Task: estimate the r²SCAN result for zinc arsenide [P42/nmc].
Answer: effective mass of conduction electrons within the a–b plane 0.13 m_e and electron effective mass along the c axis 0.18 m_e